- MnPt7 [Cmmm], -0.75% (001) biaxial strain: PBEsol longest distance from Pt to its first shell of neighbours 2.824 Å, strain normal to the (001) plane 0.965 %